Calculations on Fe$_{2}$RuAl$_{6}$ (#21) with r2SCAN meta-GGA yield a formation energy of -0.4 eV per atom.